DFT results

Within r2SCAN+rVV10, L12 VRh₃ (+1.6% biaxial strain in the (001) plane) is found to have a mean Fermi velocity ⟨v_F⟩ of 4.981 10⁵ m/s, an E_strained − E_unstrained of 9.555 meV per atom and an average of the two in-plane principal stresses (tension taken as positive) of 7.046 GPa.